Computed values

According to r2SCAN, triiron aluminide [P6₃/mmc, hexagonal] has a mean atomic volume of 12.2 Å3/atom.

At the PBEsol+DMFT level, a substitutional hydrogen impurity at the nitrogen site in marcasite-type ruthenium dinitride (1-in-16 replacement) shows a maximum PM-phase persistent d-shell moment of 0.151 Bohr magnetons and a largest instantaneous d-shell moment m_inst of 1.495 Bohr magnetons.

According to PBEsol, Fe5Sn [P2/m] has a net spin moment of 1.85 μB/atom.

At the HSE06 level, a (001)-oriented NiCoFe surface [Pnma, orthorhombic] (3.7 Å slab) shows a calculated band gap of 0.00 eV.

At the PBEsol level, a substitutional niobium impurity at the vanadium site in wakefieldite (yttrium vanadate) (1-in-6 replacement) shows a substitution energy of -0.24 eV.

At the PBEsol level, a (010)-oriented HfBi₂FeO₆ surface [P2₁/c, monoclinic] (12.0 Å slab) shows a γ_surf of 0.72 J/m².

At the HSE06 level, a (100)-oriented ZrPdAs₂ surface [P4/nmm, tetragonal] (7.7 Å slab) shows a calculated band gap of 0.00 eV.

According to PBEsol, a (001)-oriented Ag₄CaP₂ surface [P4₂/mnm, tetragonal] (4.1 Å slab) has an EA of 4.11 eV.

At the HSE12s level, a (110)-oriented PtRh₈ surface [I4/mmm, tetragonal] (11.4 Å slab) shows a work function of 5.23 eV.

At the optB88-vdW level, the (010) surface of Mg3HfTi2N6 [C2/m] (9.2 Å film) shows an EA of 3.31 eV.

At the LDA level, Ca3V2O8 [R-3m] (remark: doubtful: it includes the strain energy of another functional's geometry) shows a ΔEf of -3.15 eV per atom. In experiments on Ca3V2O8 (R3c), the formation enthalpy is -3.0156 eV/atom (298 K).

According to PBEsol, W₇FeB₄ [Amm2, orthorhombic] (widely separated impurity pair) (remark: doubtful: the cell, or its vacuum, may be too small for this result) has a binding energy Eb of the defect pair (negative for attraction) of 0.162 eV.

According to PBEsol+U, a (101̄0)-oriented MnK₂GeF₆ surface [R3̄, rhombohedral] (3.5 Å slab) has a net spin moment of 0.50 μB/atom.

At the PBEsol level, fergusonite YNbO4 [C2/c] shows an isotropic shear modulus μ (Hill approximation) of 68.37 GPa, a VRH Young's modulus of 178.8 GPa, a Poisson's ratio (Voigt–Reuss–Hill average) of 0.307, a longitudinal wave velocity of the polycrystalline aggregate of 6.605 km s⁻¹, a speed of sound (shear waves, polycrystal) of 3.483 km s⁻¹ and a Debye temperature from elastic constants of 505.4 K.

At the r2SCAN level, a substitutional antimony impurity at the silicon site in Ti₆Ge₂Si [P31m, trigonal] (1-in-6 replacement) shows a DOS within ~0.4 eV of EF of 0.632 states/eV per atom.

According to PBEsol, a substitutional lithium impurity at the copper site in stannite CZGeSe (1-in-8 replacement) has a calculated E_LUMO − E_HOMO of 0.000 eV.

At the r2SCAN+SOC level, neutral gold on the copper site (next to 1 Au, 1 In and 6 Sn) in Sn₆InCu₃Au₂ [R3̄, rhombohedral] (cell size N_atoms = 24) shows a DOS within ~0.4 eV of EF of 0.361 states/eV per atom.

At the EV93 level, Ni17Si [Amm2] (close pair) shows a DOS within ~0.4 eV of EF of 1.454 states/eV per atom, a spin polarization near the Fermi level of -63.59 %, a total magnetic moment per cell of 17.71 Bohr magnetons and a largest atomic spin magnetic moment of 0.664 Bohr magnetons.

At the rev-vdW-DF2 level, a (010)-oriented Zn₃Hg₂Se₄Te surface [R3m, rhombohedral] (6.3 Å slab) shows an EA of 4.44 eV.

At the r2SCAN+SOC level, Ta4FeP [P4/mcc] shows a DOS within ~0.4 eV of EF of 0.726 states/eV per atom.

At the PBEsol level, In₃MgSr₄ [R3̄m, rhombohedral] shows a mean atomic volume of 32.5 Å3/atom.

According to r2SCAN, a neutral Tl vacancy in LiTl2TiCl6 [R-3] (40-atom cell) has an average outward relaxation of the first-neighbor shell around the defect of 0.052 angstrom and a greatest distance moved by any host atom of 0.090 angstrom.

At the PBEsol+DMFT level, Pt substituting for Mg in MgMoN2 [P63/mmc] (1 in 8) shows a maximum PM-phase persistent d-shell moment of 0.026 Bohr magnetons and a largest instantaneous d-shell moment m_inst of 1.683 Bohr magnetons.

According to HSE06, Cd substituting for Al in K3AlO3 [C2/m] (1 in 4) has a lattice parameter a of 7.072 angstrom, a b-axis lattice constant of 11.06 angstrom, a unit cell dimension c of 6.594 angstrom, a doped-site bond distance d_avg, averaged over the 4 nearest neighbours of 2.141 angstrom and a lattice volume change on a per-atom basis of 3.937 %.